Simulation summary

When FeRu4CoAl6 (space group Amm2, No. 38) is calculated with HSE06 hybrid DFT (remark: not the ground state), the theoretical VBM–CBM gap is 0.0 eV.